Calculations on In2GaP3 [Immm, orthorhombic] with PET-OMat-S (machine-learned potential) yield a formation enthalpy of 0.0 eV atom⁻¹. Calculations on copper germanium sulfide [Imm2, orthorhombic] with r²SCAN (remark: doubtful: it includes the strain energy of another functional's geometry) yield a formation enthalpy of -0.4 eV atom⁻¹. Experimentally, Cu2GeS3 (Cc) has a formation enthalpy of -226 kJ/mol, or -0.39 eV/atom (298 K, EMF). Calculations on YZnIn [P-62m, hexagonal] with r²SCAN yield a formation enthalpy of -0.5 eV atom⁻¹. Calculations on Zr3VS3Se5 [P3m1, trigonal] with r²SCAN+D3(BJ) (remark: doubtful: it includes the strain energy of another functional's geometry) yield a formation enthalpy of -1.3 eV atom⁻¹. With MACE-MPA-0 (machine-learned potential), we obtain for Y4CuO7 [C2/m, monoclinic] a formation enthalpy of -3.1 eV atom⁻¹. Calculations on Li2SnI4 [P-1, triclinic] (P-1 ordering) with PET-OMAD-S+D3(BJ) (machine-learned potential) yield a formation enthalpy of -1.2 eV atom⁻¹. With r²SCAN, we obtain for HgGeS [P3m1] (remark: doubtful: it includes the strain energy of another functional's geometry) a formation enthalpy of -0.1 eV atom⁻¹. With GGA-PBEsol, we obtain for Li3NpO4 [Fmmm] a formation enthalpy of -2.4 eV atom⁻¹.